DFT results

We ran r²SCAN on tetragonal (P42/nmc) HfO2 with Ta on 12.5% of the cation sites and compensating vacancies on 3.12% of the cation sites (stress-free, one quasi-random Hf27Ta4O64 cell) (remark: the same calculation in r2SCAN+rVV10 missed its lab check; the tetragonal cell is distorted, and is tetragonal only on average) and found that its E − E_Pca2_1 is 44.9 meV per formula unit.
When an O atom (bonded to 1 In and 2 Ga; 2.97 Å from the defect) (the higher in coupling of 2 such) at an O vacancy holding one H (charge +1; as H on metal; the missing O was bonded to 2 In and 1 Ga; nearest metals Ga at 1.8 Å, In at 2.2 Å, In at 3.0 Å, Ga at 3.7 Å and Ga at 3.7 Å) in InGaZnO4 with an amorphous structure is calculated with r²SCAN (remark: such values missed their lab check; a learned potential made the glass), the ¹⁷O quadrupole coupling C_Q (eQV_zz/h) is 6.11 MHz and the quadrupolar asymmetry parameter ηQ is 0.15.
When the gas-phase reaction MgCp(NEtMe) → MgCp + NEtMe is calculated with a collision-limit estimate on PBE0-D3(BJ) (remark: not checked against measurements), the log10(k∞,max/s⁻¹) at 200 °C is -11.4, the log10(k∞,max/s⁻¹) at 300 °C is -6.2 and the log10(k∞,max/s⁻¹) at 400 °C is -2.6.
When the reaction F* + H* → HF(g) (recombinative desorption) at an atom of a step's edge and a top atom bonded to it (Si-F and C-H) on otherwise H-covered 4H-SiC(000-1) with bilayer steps (2.62 nm² cell) is calculated with r2SCAN+rVV10 (remark: the saddle may be that of another motion), the Bader charge of the reacting C atom at the transition state is -2.78 e, the Bader charge of the reacting Si atom at the transition state is 2.73 e, the Bader charge of the reacting F atom at the transition state is -0.75 e and the Bader charge of the reacting H atom at the transition state is 0.70 e.
When an interstitial O2 molecule in amorphous In-Ga oxide (In:Ga = 3:1) (at a site beside a void where it rests at charge 0 as a triplet O2 molecule, with O bonded to In at 2.57 Å, and O bonded to In at 2.47 Å) is calculated with HISS (remark: a learned potential made the glass; not checked against measurements, and a related check on crystals missed; one site in one model), the (0/−2) CTL below the CBM is 1.13 eV, the (0/−1) CTL below the CBM is 1.30 eV and the (−1/−2) CTL below the CBM is 0.95 eV.
When wurtzite ZnO with Ca on 8.33% of the cation sites ((0001) film at -3% biaxial strain, one quasi-random Zn44Ca4O48 cell) is calculated with GGA-PBEsol (remark: not checked against measurements), the unit-cell dimension a is 3.174 angstrom and the unit-cell dimension along the c axis is 5.401 angstrom.
When a free-standing 1.77 nm thick (111) film of RuSi in Pm-3m (21 atomic layers, both faces Si-terminated) is calculated with r²SCAN (remark: not checked against measurements), the energy ΔE above the bulk crystal at T = 0 K with diamond-phase Si as the reservoir for atoms in excess of stoichiometry is 0.131 eV per atom and the 0 K surface excess energy per nominal area with a diamond-cubic silicon reservoir for off-stoichiometric atoms is 1.50 J/m2.
When a Ga atom (bonded to 5 O; 2.95 Å from the defect) at interstitial H (charge -1; as a hydroxyl; nearest metals Ga at 2.4 Å, Ga at 2.4 Å, Ga at 2.8 Å, Ga at 3.0 Å and Ga at 3.3 Å) in amorphous Ga2O3 is calculated with LAK on r2SCAN geometries (remark: such values missed their lab check; a learned potential made the glass; metals trap two of the electrons, and in HSE06 such forms are almost never as stable as charge +1; includes a lasting rearrangement of the glass), the ⁷¹Ga quadrupolar coupling constant C_Q is 21.1 MHz.